| compound | symmetry | experiment | method | result |
|---|---|---|---|---|
| Mn(SCN)₂ | C2/m | - | r2SCAN+rVV10 | density-of-states mass md* for holes 12 m0; hole effective density of states (Nv) at room temperature 1e+21 cm⁻³; energy separation to the next valence band of the same spin 0.20 eV |
| C₇H₁₀CuO₁₀ | P-1 | - | r2SCAN+rVV10 | average partial charge on copper by Bader partitioning 1.32 e; average partial charge on hydrogen by Bader partitioning 0.55 e; average partial charge on carbon by Bader partitioning 0.79 e; average partial charge on oxygen by Bader partitioning -1.24 e |
| Sc₅Ga | Cm | - | DFT-r2SCAN | Sc 3d orbital occupancy per atom 1.9; barycentre of the filled part of the Sc 3d band referenced to the Fermi energy -1.02 eV; Ga 4s orbital occupancy per atom 1.3; barycentre of the filled part of the Ga 4s band referenced to the Fermi energy -6.23 eV; Ga 4p orbital occupancy per atom 2.7; barycentre of the filled part of the Ga 4p band referenced to the Fermi energy -1.98 eV |
| PuH₂CP₂O₆ | C2/m | - | r2SCAN shifted to the HSE06 gap | refractive index in the long-wavelength limit 1.82; optical permittivity ε_opt 3.31; n(589 nm) 1.86; birefringence in the long-wavelength limit 0.090; Δn(589 nm) 0.107; Abbe value 22 |
| CaCuV₂O₇ | P2/c | - | DFT-r2SCAN | elastic stiffness constant C11 106 GPa; elastic stiffness constant C12 41.2 GPa; elastic stiffness constant C13 38.1 GPa; elastic stiffness constant C22 152 GPa; elastic stiffness constant C23 91.2 GPa; elastic stiffness constant C33 167 GPa |
| AlSiO3 | P-31m | - | DFT-r2SCAN | Vzz(Al) 0.21 ×10²¹ V/m²; (Vxx − Vyy)/Vzz at the Al site 0.00; Al quadrupolar coupling constant CQ (absolute value) 0.754 MHz; highest NQR transition frequency for Al 0.226 MHz; Vzz(Si) -4.04 ×10²¹ V/m²; (Vxx − Vyy)/Vzz at the Si site 0.00 |
| Pt₃Rh₂Se₁₀ | P-3m1 | - | r2SCAN+rVV10 | Vzz(Rh) 2.60 ×10²¹ V/m²; (Vxx − Vyy)/Vzz at the Rh site 0.00 |
| Rb₂KInSb₂ | Ibam | - | r2SCAN+rVV10 | average partial charge on rubidium by Bader partitioning 0.75 e; average partial charge on potassium by Bader partitioning 0.71 e; average partial charge on indium by Bader partitioning 0.39 e; average partial charge on antimony by Bader partitioning -1.30 e |
| Ta₄VRu₅ | P4/mmm | - | DFT-r2SCAN | optical absorption per unit volume of a small spherical particle in water between 400 and 700 nm 8.0 μm²/μm³; optical absorption per unit volume of a small spherical particle in water between 700 and 1350 nm 5.2 μm²/μm³ |
| C₁₄H₁₀N₂O₅ | P2₁ | - | r2SCAN+rVV10 | nearest-neighbour H–O distance 1.00 Å; nearest-neighbour H–N distance 1.02 Å; nearest-neighbour C–H distance 1.08 Å; nearest-neighbour C–O distance 1.23 Å; nearest-neighbour O–N distance 1.23 Å; NN C–C separation 1.38 Å |
| K₃Bi₂ScTe₆ | C2/m | - | r2SCAN+rVV10 | energy separation between the two highest valence bands 0.12 eV |
| Ba₄Cu₃TiO₉ | Pm-3n | - | r2SCAN+U | avg. Bader vol. (Ba) 22.1 Å3; avg. Bader vol. (Cu) 12.6 Å3; avg. Bader vol. (Ti) 7.0 Å3; avg. Bader vol. (O) 12.5 Å3 |
| Sc₅TaC₄ | C2/m | - | DFT-r2SCAN | Drude plasma frequency 1.83 eV; √⟨v_F²⟩ 2.39 ×10⁵ m/s; product of electrical resistivity ρ and carrier mean free path λ 40.2 ×10⁻¹⁶ Ω m²; lowest plasma frequency ωp 1.33 eV; max. plasma freq. 2.16 eV; ρ × λ (best axis) 29.3 ×10⁻¹⁶ Ω m² |
| SrCu₂In₂ | C2/m | - | DFT-r2SCAN | worst-axis ρ0λ 15.5 ×10⁻¹⁶ Ω m² |
| Rb₃PbF₇ | Cm | - | r2SCAN + spin-orbit coupling | hole-band spin splitting 0.00 meV; spin-splitting energy ΔE (CB) 0.00 meV |
| rhombohedral Ca₃SiO₅ | - | refractive index = 1.722 (hexagonal, at 589 nm, in the basal plane), refractive index = 1.716 (hexagonal, at 589 nm, along c) | r2SCAN shifted to the HSE06 gap | refractive index perpendicular to the c axis at 589 nm 1.75; nc(589 nm) 1.74 |